DFT results

Sr3YPd4 (Cm) was studied in r2SCAN meta-GGA, where its computed E_g equals 0.00 eV.
a (0 0 1)-oriented MnAlSi surface (P4/nmm, #129) (11.4 Å film) was studied in DFT-LDA (remark: doubtful: it includes the strain energy of another functional's geometry), where its γ_surf equals 1.90 J m⁻².
Within r2SCAN meta-GGA, the (11-20) surface of Au2AgInSb (P3m1) (6.4 Å film) (remark: doubtful) is found to have a D(E) averaged from about 0.2 eV below to about 0.2 eV above E_F of 0.362 states/eV per atom.
Within GGA-PBEsol, germanium on the nickel site (next to 4 Mn, 4 Ni and 4 Pt) in Mn₂FePt₃Ni₆ (P4/mmm, #123) (1 in 24) is found to have an a-axis length of 3.707 Å, a lattice parameter c of 10.64 Å, an average bond length at the dopant site (12 nearest neighbors) of 2.617 Å and a relative change in mean atomic volume of 0.534 %.
Within TASK, magnesium on the germanium site in GeSb₂Te₄ (R3m, #160) (25% Mg) is found to have a computed largest energy gap near the Fermi level of 0.387 eV and a computed E_gap (HOMO-LUMO) of 0.387 eV.
Within r2SCAN+rVV10, Zr₂V₃IrGa₂ (Imm2, #44) is found to have a total magnetic moment per atom of 0.66 Bohr magnetons per atom.
Chromium on the indium site in 3R-AgInO₂ (1 in 7) was studied in GGA-PBEsol, where its total spin moment m_s of the cell equals 2.972 Bohr magnetons and its largest on-site spin moment equals 2.479 Bohr magnetons.
CsAg3Se2 (C2/m) was studied in HSE06 hybrid DFT, where its computed E_g equals 1.02 eV.
Zn substituting for Al in Fe2AlB2 (Cmmm) (20% Zn) was studied in DFT-LDA, where its D(E) averaged from about 0.4 eV below to about 0.4 eV above E_F equals 0.486 states/eV per atom, its spin polarization ratio near the Fermi energy equals -7.24 %, its total spin moment m_s of the cell equals 12.65 Bohr magnetons and its largest on-site spin moment equals 1.320 Bohr magnetons.
Within GGA-PBEsol, boron on the carbon site (site 2 of 3) in Hf₄Zr₃C₃N₄ (Cm, #8) (1 in 9) is found to have a D(E) averaged from about 0.4 eV below to about 0.4 eV above E_F of 0.241 states/eV per atom.
A slab cut parallel to the (001) plane of ZrO₂ (about 8 Å thick, with Se for the outermost O) was studied in GGA-PBEsol, where its VBM depth below vacuum equals 5.86 eV.
Within GGA-PBEsol, Hg substituting for Au in Pd3AuZn4 (P4/mmm) (1 in 4) is found to have a D(E) averaged from about 0.4 eV below to about 0.4 eV above E_F of 0.282 states/eV per atom.
LaY3Lu4O12 (Pm) was studied in GGA-PBEsol, where its strong optical absorption onset E_onset at 10 μm⁻¹ equals 4.749 eV, its spectral reflectance at 589 nm equals 14.73 %, its index of refraction n for 589 nm light equals 2.246, its absorption index k at 589 nm equals 0.000, its index of refraction n for 193 nm light equals 2.796 and its absorption index k at 193 nm equals 1.075.
Within GGA-PBEsol, sulfur on the phosphorus site (4-fold site) in Y₂Ir₄CuP₃ (P4̄m2, #115) (1 in 12) is found to have a ΔE_sub of 0.93 eV.
Within GAM, a slab cut parallel to the (010) plane of Ba₄Ag₂N (about 12 Å thick (on the ordered crystal's own axes), with Pb for the outermost Ba) is found to have a computed E_g of 0.00 eV.
A neutral O interstitial in alpha-BaZrP2O8 (C2/m) (36-atom cell, from the pure elements) was studied in r2SCAN meta-GGA, where its E_f equals 1.76 eV.
a (1 1 0)-oriented CoNiCu₃ surface (I4mm, #107) (5.3 Å film) was studied in r2SCAN meta-GGA, where its average nearest-neighbour interatomic distance equals 2.455 Å, its distance between the top and bottom atomic planes of the slab equals 3.508 Å and its shortest interatomic distance d_min equals 2.408 Å.
Within GGA-PBEsol, Cu₇Si (Immm, #71) is found to have a D(E) averaged from about 0.4 eV below to about 0.4 eV above E_F of 0.288 states/eV per atom.
A neutral germanium-on-silicon antisite (site 4 of 7) in Sn₂Ge₃Si₇ (Pm, #6) (24-atom cell, from the pure elements) was studied in HSE06 hybrid DFT (remark: doubtful: it includes the strain energy of another functional's geometry), where its E_f equals -0.08 eV.
Ni₅SiSe₂ (I4/mmm, #139) was studied in r2SCAN+rVV10, where its D(E) averaged from about 0.4 eV below to about 0.4 eV above E_F equals 0.548 states/eV per atom.
Cl substituting for Se in RbCrSe2 (P-3m1) (1 in 18) was studied in M05, where its total spin moment m_s of the cell equals 28 Bohr magnetons and its largest on-site spin moment equals 3.572 Bohr magnetons.
Within r2SCAN+D3(BJ), Y₂OIBr (C2/m, #12) is found to have a ρ of 4.851 g/cc, an average nearest-neighbour interatomic distance of 2.531 Å, an a-axis length of 20.64 Å, a b-axis length of 3.957 Å, a lattice parameter c of 6.732 Å and a conventional unit-cell parameter β of 93.72 °.
In₃GaP₂Sb₂ (P1, #1) was studied in r2SCAN meta-GGA, where its a-axis length equals 4.304 Å, its b-axis length equals 7.510 Å and its lattice parameter c equals 7.519 Å.
Within r2SCAN meta-GGA, zinc on the gallium site (site 1 of 4) in ordered In₀.₃₇₅Ga₀.₆₂₅P (Fmm2, #42) (1 in 10) is found to have a ΔE_sub of 0.95 eV.